DFT results

tantalum heminitride (space group P-3m1, #164), randomly placed W atoms on Ta sites, 18% of Ta sites, equivalent to 12.1 per 100 total lattice sites, no thermal vibrations, isotropic average by LDA + Kubo-Greenwood on PBEsol geometries (remark: not checked against measurements; a cell changed shape, which a film might not allow) → residual electrical resistivity 29.3 uOhm cm, concentration-normalised residual resistivity of the defects 2.4 μΩ cm per % of sites
amorphous In-Ga-Zn oxide (In:Ga:Zn = 4:2:3), O atom (bonded to 2 In and 2 Zn; 3.01 Å from the defect) at an O vacancy (charge +2; the missing O was bonded to 2 In, 1 Ga and 1 Zn; nearest metals Zn at 1.8 Å, Ga at 2.5 Å, In at 2.6 Å, In at 2.7 Å and Zn at 3.5 Å) by LAK on r2SCAN geometries (remark: such values missed their lab check; a learned potential made the glass; the structure isn't a minimum in HSE06) → ¹⁷O QCC (C_Q) 2.33 MHz
single S-for-Co substitution 0.1 Å under the mixed Co–Si termination of CoSi(100), sulfur relaxes away from the ideal site by rev-vdW-DF2 (remark: this method missed its lab check on pure metals; metastable, as the impurity lies lower away from the site) → segregation energy relative to the equivalent site 4.3 Å below the surface (negative if this site is favored) -4.39 eV
non-crystalline In–Ga–Zn oxide with [In]:[Ga]:[Zn] = 2:2:1, O atom (bonded to 3 In at 2.04 to 2.11 Å), quenched structure 4, no defects by r2SCAN with semicore states (remark: such values missed their lab check; a learned potential made the glass) → ¹⁷O QCC (C_Q) 3.26 MHz
reaction Ru(EtCp)(dmpd)* → Ru(CH3C(CH)CHC(CH2)CH3)(EtCp)* + H* on Ru(0001) precovered with 7.5 O per nm², 1.59 nm² cell, dmpd: 2,4-dimethylpentadienyl by r2SCAN+rVV10//rev-vdW-DF2 (remark: the same calculation in rev-vdW-DF2 missed its lab check on clean surfaces' barriers; any barrier to entering the layer is left out) → apparent activation energy relative to the gas-phase reactant -1.25 eV
MeSH adsorbed on bare Ge(100), with buckled dimers (p(2×2)), intact molecule, surface coverage 0.78 nm^-2 by r2SCAN+rVV10 → shortest adsorbate–surface S–Ge distance 2.45 Å, largest S-H bond length change upon adsorption 0.016 Å, largest C-H bond length change upon adsorption 0.001 Å, largest S-C bond length change upon adsorption -0.001 Å
gas-phase dissociative electron attachment e⁻ + SnMe3(CH2SiMe3) → SnMe3⁻ + CH2SiMe3 by PBE0-D3(BJ)//ωB97X-D3(BJ) (remark: not checked against measurements) → 0 K thermochemical threshold energy 1.46 eV
aqueous [CrCl6]³⁻ ion, octahedral coordination, spin quartet by B3LYP-D4/C-PCM with 12 explicit outer waters → average first-shell Cr–Cl distance 2.407 Å, number of solute–outer water hydrogen bonds with the solute as donor 0.00, number of H-bonds accepted from outer-shell waters 13
Al(acac) adsorbed on Al/Rh-terminated RhAl(110), acac: acetylacetonate by RPBE//rev-vdW-DF2 (remark: the same calculation in rev-vdW-DF2 missed its lab check) → formation energy w.r.t. Al(s) + CH4(g) + H2O(g) + H2(g) 3.57 eV
second transition state in the aqueous cleavage of the Si-O bond of Si(OH)3-OH by acid hydrolysis with H3O⁺, 3 further explicit waters, etchant at 1 mol/L, associative path; at this point: Si-O breaks and H transfer by ωB97M-V/SMD//B3LYP-D4 → Wiberg bond index of the Si–O bond to the leaving group 0.33, charge of the central Si in Knizia's intrinsic atomic orbital scheme 1.91 e, q_IAO(leaving O) -0.70 e
HfO2/SiO2 on Si(001) (model 2), O atom (bonded to 1 Si at 1.64 Å and 2 Hf at 2.23 to 2.28 Å; 0.7 Å into the amorphous HfO2 from the SiO2/HfO2 interface nearest the channel's lower face) in a stack by HSE06 ΔSCF (remark: atoms' shifts narrowly missed their lab check; one small model of the interface; includes this model's interface dipole) → O 1s XPS chemical shift referenced to the mean line in the interior of the amorphous SiO2 above the channel -1.36 eV
non-crystalline In–Ga–Zn oxide with [In]:[Ga]:[Zn] = 5:1:3, In atom (neighbours O at 2.06, 2.15, 2.18 and 2.26 Å; H at 1.94 Å; nearest metal Ga at 2.95 Å; 1.94 Å from the defect) at an O vacancy holding two H (charge 0; as two H on metals; the missing O was bonded to 2 In and 1 Zn; nearest metals In at 2.1 Å, In at 2.1 Å, Zn at 2.2 Å, In at 3.2 Å and Zn at 3.2 Å) by r2SCAN ΔSCF (remark: not checked against measurements; a learned potential made the glass) → ΔE_B(In 3d) with respect to the pristine-film In average 0.59 eV
quartz (silicon(IV) oxide) (space group P3_221, #154), zirconium atom occupying a silicon lattice site neighboring hydrogen in an interstitial position, charge 0, spin 1/2, about C1 symmetry, nucleus: Zr with 4 O at 1.93 to 2.19 Å, part of the defect and with the most spin by HSE06 hybrid DFT (remark: hardly checked against measurements for such a metal; this charge is never the stable one; much of the isotropic part may be the PAW potential's error; the isotropic part is numerically unsure by about 3 MHz; the orbital term is left out, and may be large; the isotropic part lacks core polarization) → ⁹¹Zr Fermi contact term A_iso -310 MHz
gaseous ZrOI⁻, singlet, anion of: iodooxozirconium by r2SCAN-D4//ωB97X-D3(BJ) → singlet-to-triplet electronic energy change 0.01 eV
isolated neutral Be–P diatomic system, pair energy minus the sum of the isolated-atom energies, lowest state found by scalar-relativistic CCSD(T) (remark: not checked against measurements) → E_int at R = 0.3 Å 700.1 eV, E_int at R = 0.35 Å 499.1 eV, E_int at R = 0.4 Å 360.5 eV, E_int at R = 0.45 Å 264.2 eV, E_int at R = 0.5 Å 196.6 eV, E_int at R = 0.6 Å 114.6 eV
reaction [Sb(OH)3] + H4SiO4 ⇌ [Sb(H3SiO4)(OH)2(H2O)] in aqueous solution, ligand, in any protonation state: silicate by ωB97M-V/C-PCM//B3LYP-D4 with no outer waters (remark: not checked against measurements, and ωB97M-V/SMD's mean absolute error on binding constants is 8.1 log units) → base-10 logarithm of the equilibrium constant at 25 °C 0.3
silicon (001) (clean, 2x1 reconstruction), band of the wag of PH2 bonded to Si (one mode per cell) at the reacting site after the step PH3(g) → PH2* + H* (at the two atoms of one dimer (bare Si and bare Ge)), 2.4 nm² per periodic cell by r2SCAN+rVV10 (remark: not checked against measurements; this method's intensities are noisy on Si and Ge, and weak ones by twofold or more; the product may have lower forms) → infrared intensity I_⊥ (per cell, field perpendicular to the surface plane) 1.5 km/mol
AlH2* dissociation to AlH* + H* on the CoAl(110) surface exposing both Al and Co by r2SCAN+rVV10//rev-vdW-DF2 (remark: this method puts whole depositions too far uphill; the slab's lower magnetic state isn't used) → surface reaction energy ΔE, each adsorbate in its own cell -0.08 eV
unsupported (001) nanosheet comprising 6 cationic layers of t-ZrO2 (P42/nmc), 2 O removed from each face of the 26 Å² slab cell with 2 F added for each one, indexed using cell edges of 3.6, 3.6 and 5.2 Å by HSE06 on r2SCAN+rVV10 geometries (remark: not checked against measurements) → energy of the uncleaved crystal above the bulk monoclinic phase (space group P21/c) 95.3 meV per cation
SiFI2(ads) → SiFI(ads) + I(ads) on Si-terminated C54-phase TiSi2(111) by harmonic transition-state theory on rev-vdW-DF2 (remark: this method missed its lab check on barriers) → log10 k_fwd (s⁻¹) at 200 °C 11.3, log10 k_fwd (s⁻¹) at 300 °C 11.5, log10 k_fwd (s⁻¹) at 400 °C 11.6, log10(k_rev/s⁻¹) at 300 °C, per site at unit coverages 10.0
β-Si3N4(0001) with 6.0 NH2 and 6.0 NH per nm², C atom (in C5HF6O2, which has no bond to the surface; bonded to H and 2 C) of reacted hexafluoroacetylacetone (enol) (split into C5HF6O2 (with no bond to the surface) and H (on N)), coverage 0.67 per nm² by HSE06 ΔSCF on r2SCAN+rVV10 geometries (remark: not checked against measurements; other products may be lower) → C 1s core-electron binding energy shift (ΔCEBE) relative to C bonded to H and 2 C in the free Hhfac molecule -3.63 eV
Hf0.5Zr0.5O2 (Pca2₁) doped with Ti at 6.25% of the cation sublattice, (111) thin film under +3% biaxial strain, one quasirandom Hf15Zr15Ti2O64 supercell by r2SCAN+rVV10 → Ti effective coordination number 5.5, mean bond distance of Ti to its bonded neighbours 1.975 Å, Hf effective coordination number 6.3, mean bond distance of Hf to its bonded neighbours 2.125 Å, Zr effective coordination number 6.4, mean bond distance of Zr to its bonded neighbours 2.145 Å
gas-phase dissociative electron attachment e⁻ + ZnEt(OSiMe3) → Zn(OSiMe3)⁻ + C2H5 by PBE0-D3(BJ)//ωB97X-D3(BJ) (remark: not checked against measurements) → 0 K thermochemical threshold energy 1.02 eV
AlF3 adsorption complex on clean Cu(111), intact molecule, surface coverage 1.14 nm^-2 by vdW-DF2 → shortest adsorbate–surface Al–Cu distance 2.81 Å